Computed values

| Formula | System | Theory | Remark | Change in work function on coating [eV] |
|---|---|---|---|---|
| bare (110)-oriented tantalum surface | ordered monolayer of the sulfonic acid C10H5F17O3S (R-SO3H → RSO3* + ½ H2, R = 1H,1H,2H,2H-perfluorodecyl), 2-molecule cell, 3.72 molecules/nm² | optB88-vdW on rev-vdW-DF2 geometries | this kind of calculation missed its lab check; such changes were mostly too negative; noisy by about 0.05 eV | -1.20 |